Crystal; Case; Method; Remark; ²⁷Al isotropic hyperfine coupling constant [MHz]; Axial part b of the aluminum-27 hyperfine interaction (A∥ = A_iso + 2b) [MHz]
w-AlN; V_N-B_Al, charge 0, spin 1/2, about Cs symmetry, nucleus: Al with 3 N at 1.89 to 1.90 Å, 3.36 Å from the atom with the most spin; PBEsol on HSE06 geometries; the isotropic part lacks core polarization; 46.9; 4.86